DFT results

r²SCAN gives AsInPbCl6 in P312 (remark: doubtful) an average electron effective mass of 0.78 mₑ. GGA-PBEsol gives Hf2N2O in I4/mmm a frequency of the highest optical mode at Γ in the computed cell of 859.2 1/cm. rVV10 gives VSn4S10 in P-3m1 a cell volume per atom of 22.5 Å3/atom. GW (G0W0@r2SCAN) gives Sc3Ga3WO12 in R3 (on the lattice of Sc3In3WO12) a theoretical minimum direct band gap of 4.951 eV. HSE03 predicts that Fe6CAs2 in P-31m (at p = 10 GPa) has a theoretical band gap of 0.00 eV. AM05 predicts that MgIn2P2 in P63/mmc has a cell volume per atom of 22.9 Å3/atom. GAM predicts that ZnSi2O5 in C2/c (remark: doubtful: it includes the strain energy of another functional's geometry) has a formation energy from the elements of -2.11 eV/atom. GGA-PBEsol gives Hf5BSn3 in P63/mcm a cell volume per atom of 19.3 Å3/atom. MACE-MPA-0 (machine-learned potential) gives Ir3NiSi2 in I-42d a cell volume per atom of 14.5 Å3/atom. HSE predicts that Co6NiTa2Sn2 in P3m1 has a cell volume per atom of 13.4 Å3/atom. HSE gives LaIrGaSi in Cmcm a lowest ω_opt(Γ) (< 0 if imaginary) of 29.10 1/cm. r²SCAN gives Pt3Ni4 in Immm (moments aligned ferromagnetically) a theoretical band gap of 0.00 eV. GGA-PBEsol predicts that RhCd3Cu4 in I4/mmm (remark: doubtful) has a cell volume per atom of 14.6 Å3/atom. vdW-DF-cx gives Nb7Ru in I4/mmm a cell volume per atom of 16.9 Å3/atom. HSE03 gives GdPd2Si2 in I4/mmm a theoretical band gap of 0.00 eV. GGA-PBEsol predicts that BaBiN3 in Pm-3m has a cell volume per atom of 16.5 Å3/atom.